Simulation summary

When LiGeTe$_{2}$ (space group No. 2) is calculated with r²SCAN+rVV10 shifted to the HSE06 gap, the RI at 589 nm (vibration direction 23° from b) is 3.08, the index of refraction at 589 nm almost perpendicular to the ab-plane is 3.46 and the 589 nm refractive index along an indicatrix axis inclined at 8° to a is 3.74.

We ran r²SCAN shifted to the HSE06 gap on HgBiLiF$_{6}$ (space group No. 163) and found that its ordinary refractive index at 589 nm is 1.73 and its refractive index for 589 nm light polarised parallel to the c-axis is 1.72.

We ran r²SCAN+rVV10 shifted to the HSE06 gap on C$_{30}$H$_{28}$CuN$_{8}$O$_{6}$S$_{2}$ (space group No. 2) and found that its RI at 589 nm (vibration direction 24° from b) is 1.65, its index of refraction at 589 nm almost perpendicular to the ab-plane is 1.89 and its 589 nm refractive index along an indicatrix axis inclined at 40° to a is 2.06.

When SrBiSe3 (space group P212121) is calculated with r²SCAN+rVV10 shifted to the HSE06 gap, the n (E ∥ a, λ = 589 nm) is 4.64, the RI at 589 nm (along b) is 3.44 and the refractive index for 589 nm light polarised parallel to the c-axis is 4.31.

When potassium hexachloroniobate(IV) (space group No. 128) is calculated with r²SCAN+rVV10 shifted to the HSE06 gap, the ordinary refractive index at 589 nm is 1.76 and the refractive index for 589 nm light polarised parallel to the c-axis is 1.49.

We ran r²SCAN shifted to the HSE06 gap + spin-orbit coupling on BiCu5S4 (space group Pmmn) and found that its n (E ∥ a, λ = 589 nm) is 3.38, its RI at 589 nm (along b) is 2.77 and its refractive index for 589 nm light polarised parallel to the c-axis is 3.41.

When AgYBaTe$_{2}$Se (space group No. 12) is calculated with r²SCAN+rVV10 shifted to the HSE06 gap, the n (E ∥ a, λ = 589 nm) is 3.04, the index of refraction at 589 nm for light polarized perpendicular to the ab-plane is 3.08 and the RI at 589 nm (along b) is 3.16.

We ran r²SCAN shifted to the HSE06 gap on Rb2LiCu3F12 (space group R-3m, No. 166) and found that its ordinary refractive index at 589 nm is 1.85 and its refractive index for 589 nm light polarised parallel to the c-axis is 1.75.

We ran r²SCAN+rVV10 shifted to the HSE06 gap on PaPb$_{2}$Cs$_{3}$Te$_{6}$ (space group No. 12) and found that its index of refraction at 589 nm for light polarized perpendicular to the ab-plane is 2.72, its RI at 589 nm (along b) is 3.39 and its n (E ∥ a, λ = 589 nm) is 3.40.

We ran r²SCAN+rVV10 shifted to the HSE06 gap on MgCaBaSbP (space group No. 36) and found that its n (E ∥ a, λ = 589 nm) is 3.14, its RI at 589 nm (along b) is 3.62 and its refractive index for 589 nm light polarised parallel to the c-axis is 3.57.

When SrRhOsO6 (space group P312) is calculated with r²SCAN shifted to the HSE06 gap, the ordinary refractive index at 589 nm is 3.67 and the refractive index for 589 nm light polarised parallel to the c-axis is 2.14.

We ran r²SCAN shifted to the HSE06 gap on PaRbGeO$_{5}$ (space group No. 15) and found that its 589 nm refractive index along an indicatrix axis inclined at 14° to a is 1.79, its RI at 589 nm (along b) is 1.82 and its RI at 589 nm (11° from the c axis) is 1.85.

We ran r²SCAN shifted to the HSE06 gap on AlCa$_{3}$P$_{3}$ (space group No. 62) and found that its n (E ∥ a, λ = 589 nm) is 3.11, its RI at 589 nm (along b) is 3.17 and its refractive index for 589 nm light polarised parallel to the c-axis is 3.17.

We ran r²SCAN shifted to the HSE06 gap on Na6BeO4 (space group P63mc) and found that its ordinary refractive index at 589 nm is 1.68 and its refractive index for 589 nm light polarised parallel to the c-axis is 1.65.

When MnPbK$_{2}$I$_{6}$ (space group No. 148) is calculated with r²SCAN+U+rVV10 shifted to the HSE06 gap, the ordinary refractive index at 589 nm is 2.28 and the refractive index for 589 nm light polarised parallel to the c-axis is 2.25.

When PaLi$_{2}$K$_{2}$Te$_{4}$ (space group No. 12) is calculated with r²SCAN+rVV10 shifted to the HSE06 gap, the RI at 589 nm (10° from the c axis) is 2.37, the refractive index (589 nm, nearly ⊥ bc plane) is 2.45 and the RI at 589 nm (along b) is 2.48.

We ran r²SCAN shifted to the HSE06 gap on TiCuTlSe$_{3}$ (space group No. 11) and found that its RI at 589 nm (along b) is 3.60, its 589 nm refractive index along an indicatrix axis inclined at 14° to a is 3.63 and its RI at 589 nm (37° from the c axis) is 4.40.

When RbKPb2F6 (space group Amm2) is calculated with r²SCAN shifted to the HSE06 gap, the n (E ∥ a, λ = 589 nm) is 1.67, the RI at 589 nm (along b) is 1.66 and the refractive index for 589 nm light polarised parallel to the c-axis is 1.65.

We ran r²SCAN+rVV10 shifted to the HSE06 gap on C$_{16}$H$_{24}$CdN$_{8}$O$_{8}$ (space group No. 2) and found that its RI at 589 nm (vibration direction 41° from b) is 1.50, its RI at 589 nm (vibration direction 59° from b) is 1.77 and its 589 nm refractive index along an indicatrix axis inclined at 34° to a is 2.00.

We ran r²SCAN+U shifted to the HSE06 gap on CoNaAsCl$_{6}$ (space group No. 149) and found that its ordinary refractive index at 589 nm is 2.08 and its refractive index for 589 nm light polarised parallel to the c-axis is 2.01.

When benzenesulfonamide (space group No. 7) is calculated with r²SCAN+rVV10 shifted to the HSE06 gap, the RI at 589 nm (18° from the c axis) is 1.70, the RI at 589 nm (along b) is 1.78 and the 589 nm refractive index along an indicatrix axis inclined at 36° to a is 1.91.

We ran r²SCAN+U shifted to the HSE06 gap on MnMgY$_{2}$O$_{6}$ (space group No. 12) and found that its RI at 589 nm (along b) is 2.17, its refractive index (589 nm, nearly ⊥ bc plane) is 2.19 and its RI at 589 nm (8° from the c axis) is 2.21.

When AgYBaSe$_{2}$S (space group No. 63) is calculated with r²SCAN+rVV10 shifted to the HSE06 gap, the n (E ∥ a, λ = 589 nm) is 2.72, the RI at 589 nm (along b) is 2.66 and the refractive index for 589 nm light polarised parallel to the c-axis is 2.68.

We ran r²SCAN+rVV10 shifted to the HSE06 gap on C16H15NO8 (space group P-1) and found that its 589 nm refractive index along an indicatrix axis inclined at 41° to a is 1.69, its RI at 589 nm (38° from the c axis) is 1.85 and its 589 nm refractive index along an indicatrix axis inclined at 51° to a is 1.98.

When Co$_{2}$VO$_{7}$P (space group No. 8) is calculated with r²SCAN+U shifted to the HSE06 gap, the 589 nm refractive index along an indicatrix axis inclined at 5° to a is 2.06, the RI at 589 nm (along b) is 2.18 and the index of refraction at 589 nm almost perpendicular to the ab-plane is 2.20.

When HfIn$_{2}$F$_{6}$ (space group No. 164) is calculated with r²SCAN+rVV10 shifted to the HSE06 gap, the ordinary refractive index at 589 nm is 1.95 and the refractive index for 589 nm light polarised parallel to the c-axis is 1.82.

We ran r²SCAN shifted to the HSE06 gap on NpO$_{5}$As (space group No. 15) and found that its RI at 589 nm (along b) is 1.86, its refractive index n at 589 nm for polarisation normal to (100) is 1.87 and its refractive index for 589 nm light polarised parallel to the c-axis is 2.04.

We ran r²SCAN+U shifted to the HSE06 gap on PuCe$_{3}$K$_{3}$O$_{8}$ (space group No. 166) and found that its ordinary refractive index at 589 nm is 2.67 and its refractive index for 589 nm light polarised parallel to the c-axis is 1.76.

We ran r²SCAN shifted to the HSE06 gap on RbBaAlF6 (space group P-31c) and found that its ordinary refractive index at 589 nm is 1.46 and its refractive index for 589 nm light polarised parallel to the c-axis is 1.45.

We ran r²SCAN+rVV10 shifted to the HSE06 gap on tetrafluorobenzoquinone (space group No. 14) and found that its 589 nm refractive index along an indicatrix axis inclined at 13° to a is 1.61, its RI at 589 nm (32° from the c axis) is 1.97 and its RI at 589 nm (along b) is 2.33.

We ran r²SCAN shifted to the HSE06 gap on YGdRb$_{2}$O$_{4}$ (space group No. 164) and found that its ordinary refractive index at 589 nm is 1.89 and its refractive index for 589 nm light polarised parallel to the c-axis is 1.83.

When UMn$_{2}$Tl$_{3}$Se$_{6}$ (space group No. 12) is calculated with r²SCAN+rVV10 shifted to the HSE06 gap, the RI at 589 nm (along b) is 2.58, the refractive index (589 nm, nearly ⊥ bc plane) is 2.84 and the RI at 589 nm (6° from the c axis) is 3.42.